Computed values

Calculations on the second intermediate in the aqueous cleavage of the Nb-N bond of NbO(OH)2-NHNbO(OH)2 (a cluster model of the oxidised surface of a nitride of Nb) by H3PO4 (3 further explicit waters, etchant at 1 mol/L, a path on which the metal first binds the new group; at this point: with the bond whole and a new group other than water on the metal) with B3LYP-D4/C-PCM yield a Nb-N distance (bond to the leaving group) of 2.230 Å.
Calculations on the third transition state in the aqueous cleavage of the Nb-N bond of NbO(OH)2-NHNbO(OH)2 (a cluster model of the oxidised surface of a nitride of Nb) by H3PO4 (3 further explicit waters, etchant at 1 mol/L, a path on which the metal first binds the new group; at this point: Nb-O forms) with B3LYP-D4/C-PCM yield a Nb-N distance (bond to the leaving group) of 2.184 Å, a magnitude of the imaginary frequency of 78 cm-1, a Nb-O distance (forming bond) of 2.833 Å and an angle between the forming bond and the bond to the leaving group of 88 degrees.
Calculations on gaseous Nb(NtBu)F⁻ (quartet, anion of: (tert-butylimido)fluoroniobium) with ωB97X-D3(BJ) (remark: a ground state's spin is unsure) yield a Nb-N distance of 1.818 Å, a Nb-F distance of 2.007 Å and a F-Nb-N angle of 151 degrees.
Calculations on gaseous Nb(NEt2)2 (name: bis(diethylamido)niobium) with ωB97X-D3(BJ) yield a Nb-N distance (center to ligand) of 1.979 Å and a N-Nb-N angle of 141 degrees.